DFT results

Q: What does r2SCAN molecular dynamics give for the recoil ejection of Ga from the surface of clean GaN(10-10) surface (T = 0 K, cell area A = 0.99 nm², E_recoil = 10.3 eV, outward and ⊥ surface, Ga bound to 3 substrate N atoms, height −0.26 Å relative to the topmost atom, single trajectory)?
A: The atomic-sphere magnetic moment of the Ga at t = 9.87 fs is 0.00 Bohr magnetons, the atomic-sphere magnetic moment of the Ga at t = 21.14 fs is 0.28 Bohr magnetons, the atomic-sphere magnetic moment of the Ga at t = 34.19 fs is 0.05 Bohr magnetons, the atomic-sphere magnetic moment of the Ga at t = 46.35 fs is 0.02 Bohr magnetons, the atomic-sphere magnetic moment of the Ga at t = 62.44 fs is 0.02 Bohr magnetons and the atomic-sphere magnetic moment of the Ga at t = 79.28 fs is 0.02 Bohr magnetons.